{"compound": "rhombohedral MoS2(0001) with a tetragonal Ta2Ni(110) overlayer", "method": "r²SCAN+rVV10 with HSE06 band edges", "remark": "this method failed a lab check: a barrier's change between two metals on one substrate", "n-SBH [eV]": 0.58, "p-SBH [eV]": 0.83}
{"compound": "1L WSe2 supported on NiSi2(110)", "method": "r²SCAN+rVV10 with HSE06 band edges", "remark": "this method failed a lab check: a barrier's change between two contacts, against spectra", "n-SBH [eV]": 1.209, "p-SBH [eV]": 0.54}
{"compound": "rhombohedral Cr2O3(0001) with a hexagonal TaB2(10-11) overlayer", "method": "r²SCAN+rVV10 with HSE06 band edges", "remark": "this method failed a lab check: a barrier's change between two metals on one substrate", "n-SBH [eV]": 2.12, "p-SBH [eV]": 2.43}
{"compound": "tetragonal InGaAs2(100) [zincblende (110)] with a cubic V3Sb(110) overlayer", "method": "r²SCAN+rVV10 with HSE06 band edges", "remark": "this method failed a lab check: a barrier's change between two metals on one substrate", "n-SBH [eV]": -0.09, "p-SBH [eV]": 0.65}
{"compound": "interface between AuAl2 and ZnTe(001)", "method": "r²SCAN with HSE06 band edges", "remark": "this method failed a lab check: a barrier's change between two contacts on one III–V crystal; this method failed a lab check: a barrier's change between two nitrides or other such compounds on Si or Ge", "n-SBH [eV]": 1.17, "p-SBH [eV]": 0.79}
{"compound": "hexagonal CdSe(11-20) with a hexagonal Pr(0001) overlayer", "method": "r²SCAN+rVV10 with HSE06 band edges", "remark": "this method failed a lab check: a barrier's change between two metals on one substrate; 4f levels left out", "n-SBH [eV]": -0.30, "p-SBH [eV]": 1.76}
{"compound": "TiSb on β-Ga2O3(100)", "method": "r²SCAN with HSE06 band edges", "remark": "this method failed its lab check", "n-SBH [eV]": 0.05, "p-SBH [eV]": 4.14}
{"compound": "TiN(001) on Pb-ended PbTiO3(100) (tetragonal perovskite structure)", "method": "r²SCAN+rVV10 with HSE06 band edges", "n-SBH [eV]": 0.45}
{"compound": "cubic LuN(100) with a cubic NiSi2(111) overlayer", "method": "r²SCAN+rVV10 with HSE06 band edges", "remark": "this method failed a lab check: a barrier's change between two metals on one substrate", "n-SBH [eV]": -0.12, "p-SBH [eV]": 1.18}
{"compound": "orthorhombic Ag2GeS3(100) with a cubic LaSn3(100) overlayer", "method": "r²SCAN+rVV10 with HSE06 band edges", "remark": "this method failed a lab check: a barrier's change between two metals on one substrate", "n-SBH [eV]": 0.08, "p-SBH [eV]": 1.54}
{"compound": "Ni(111)–antifluorite-structured Na2O(111) interface", "method": "r²SCAN+rVV10 with HSE06 band edges", "n-SBH [eV]": 2.52}
{"compound": "Cr on ZnO(10-10)", "method": "r²SCAN with HSE06 band edges", "remark": "this method failed its lab check", "n-SBH [eV]": -0.04, "p-SBH [eV]": 2.54}
{"compound": "1L h-BN supported on 1T-TaSe2", "method": "r²SCAN+rVV10 with HSE06 band edges", "n-SBH [eV]": 3.80, "p-SBH [eV]": 1.82}
{"compound": "interface between ScNi2 and GaN(000-1)", "method": "r²SCAN with HSE06 band edges", "remark": "this method failed its lab check", "n-SBH [eV]": 1.13, "p-SBH [eV]": 2.03}
{"compound": "Ir(001) on Nb2O5(111) (B-type pentoxide structure)", "method": "r²SCAN+rVV10 with HSE06 band edges", "n-SBH [eV]": 0.94}
{"compound": "interface between GdSi and AlSb(001)", "method": "r²SCAN with HSE06 band edges", "remark": "this method failed a lab check: a barrier's change between two contacts on one III–V crystal; this method failed a lab check: a barrier's change between two nitrides or other such compounds on Si or Ge; 4f levels left out", "n-SBH [eV]": 0.81, "p-SBH [eV]": 0.76}